## α-cristobalite SiO₂(101) with 4.9 × 10¹⁴ NH₂ cm⁻², etch step (*O)3Si(NH2) + HF(g) + H2O(g) → (*O)2SiF(NH2) + *OH + H2O(g) (HF breaking the Si-O back bond, with H2O as the proton's relay), cell area 1.63 nm²
RPBE//r2SCAN+rVV10 results
remark: r2SCAN+rVV10 missed its lab check on barriers; a better way to the gas may need less; a lower path may exist; the surface is metastable, as it has a lower form
largest forward energy span between any two states of the reaction profile, including desorption: 1.83 eV